| Crystal | Symmetry | Case | expt. | Theory | Result |
|---|---|---|---|---|---|
| BaDyAgTe3 | Cmcm | - | - | r2SCAN+rVV10 | heat of formation -1.49 eV per atom |
| (201) SnPdTm surface | Pnma | - | - | r2SCAN | work function Φ 3.76 eV |
| WTa<sub>4</sub>As<sub>5</sub> | I4<sub>1</sub> | - | - | r2SCAN+rVV10 | theoretical band-gap energy 0.00 eV |
| SrGa2As2O | P63mc | - | - | r2SCANh | total magnetic moment per atom 0.00 Bohr magnetons per atom |
| LaCuO2 | P63/mmc | - | LaCuO2 (delafossite, R-3m): bulk modulus = 154 GPa (powder, 298 K, 3rd-order Birch-Murnaghan fit, high-pressure XRD) | r2SCAN+U | K<sub>0</sub> 107 GPa |
| ordered Sn<sub>0.75</sub>Ge<sub>0.25</sub> | Pmn2<sub>1</sub> | temperature: 300, bands: hse06 | - | Boltzmann transport at a constant relaxation time (r2SCAN's bands fitted to HSE06's, with spin-orbit coupling) | thermopower of the undoped material at 300 K -93 uV/K |
| grossular garnet Al<sub>2</sub>Ca<sub>3</sub>Si<sub>3</sub>O<sub>12</sub> | - | - | formation enthalpy = -1583.8 kcal/mol (grossular) | r2SCAN | heat of formation -3.31 eV per atom |
| ZnHgGeTe<sub>4</sub> | I-4 | - | - | r2SCAN+rVV10 | ρ<sub>calc</sub> 6.27 g/cm3; signed distance to the hull of all other phases (positive above) 22 meV per atom; cohesive energy 2.56 eV per atom |
| OsTiP | P-62m | - | - | r2SCAN+rVV10 | total magnetic moment per atom 0.00 Bohr magnetons per atom |
| Zn<sub>4</sub>IrNi<sub>3</sub> | P4/mmm | - | - | r2SCAN | r2SCAN square-wire resistivity ρ (w = 8 nm, T = 300 K) 21.5 uOhm cm |
| CuO | C2/c | - | CuO (monoclinic, C2/c): ordered moment = 0.6 μB (for Cu) | r2SCAN+U | highest magnetic moment on any atom 0.63 μB; magnetisation μ<sub>0M</sub> 0.00 T; energetic preference for ferromagnetism over the lowest-lying alternative ordering -44 meV per magnetic atom |
| Be<sub>4</sub>ZnSe<sub>5</sub> | R3m | - | - | HSE06 | theoretical minimum direct band gap 4.06 eV |